Simulation summary

When TiRhSi (Pnma) is calculated with r2SCAN, the magnetic moment per atom is 0.00 μ_B/atom.
When Na2Ho3Ir4Ge10 (P4/mbm) is calculated with r2SCAN (remark: 4f moments left out), the magnetic moment per atom is 0.00 μ_B/atom.
We ran PBEsol on HfBa₄O₆ (R3̄c) and found that its magnetic moment per atom is 0.00 μ_B/atom.
When CsSbTeSe (R3m) is calculated with r²SCAN+rVV10, the magnetic moment per atom is 0.00 μ_B/atom.
When ordered MgTe₀.₂₅Se₀.₅S₀.₂₅ (Pmm2) is calculated with r²SCAN+rVV10, the magnetic moment per atom is 0.00 μ_B/atom.
We ran r2SCAN on Au₂Pt₂Ru (R3̄m) and found that its magnetic moment per atom is 0.00 μ_B/atom.
We ran r2SCAN on GaZn₂CuNi₂ (P4/mmm) and found that its magnetic moment per atom is 0.00 μ_B/atom.
When AlWTi₂ (Fm3̄m) is calculated with r2SCAN, the magnetic moment per atom is 0.00 μ_B/atom.